formula & symmetry & theory & remark & result \\
\hline
C6H4CsNO3 & P21/c & r²SCAN+rVV10 & - & bulk modulus B 20 GPa \\
tetragonal CoGa$_{3}$Ir$_{2}$ & P4/mmm & DFT (r2SCAN) & - & electron occupation of the 3d subshell per cobalt atom 8.0; E$_{F}$-referenced center of mass of the occupied Co 3d partial DOS -2.00 eV; electron occupation of the 5d subshell per iridium atom 8.1; E$_{F}$-referenced center of mass of the occupied Ir 5d partial DOS -3.40 eV; electron occupation of the 4s subshell per gallium atom 1.0; E$_{F}$-referenced center of mass of the occupied Ga 4s partial DOS -8.32 eV \\
NdS2 & P4/nmm & DFT (r2SCAN) & - & real part of the dielectric function at 633 nm 0.75; absorptive part ε$_{2}$ of the complex permittivity for 633 nm light 1.5 \\
tetragonal Ga$_{3}$MoPt$_{12}$ & P4/mmm & DFT (r2SCAN) & metallic, and in good metals electrons carry most of the heat & ratio of bulk to shear moduli (K/G) 2.96; longitudinal sound velocity 4.39 km/s; transverse speed of sound 2.12 km/s; average sound speed v$_{avg}$ 2.38 km/s; Θ$_{D}$ 287 K; κ$_{min}$ 0.79 W m-1 K-1 \\